First-principles data

compound	symmetry	case	method	remark	avg. Fermi velocity v$_{F}$ [10⁵ m/s]
PdAuSn intermetallic	I4mm	at the lattice parameters of AgAuSn	AM05	doubtful	9.029
AgIn$_{2}$ intermetallic	P4/mmm	-	DFT (PBEsol)	doubtful	11.08
LaScCu₂	Fm3̄m	-	PBEsol+SOC	doubtful	2.826
TiAl intermetallic	P2$_{1}$/m	-	rev-vdW-DF2	doubtful	2.265